Calculated properties

| Formula | Space group | System | Functional | Remark | Mean electron mass [electron masses] |
|---|---|---|---|---|---|
| SnSi4 | Cm | - | GLLB-SC | - | 0.26 |
| ScAlO3 | R3c | under uniaxial strain of -1% in the [1-100] direction | PBEsol | doubtful | 2.54 |
| Sr2PbHf3O9 | P4/mmm | strained +3.6% in shear between [100] and [001] | PBE | - | 0.80 |
| Hf2ZrS2Se4 | - | sheet | PBEsol | doubtful | 0.36 |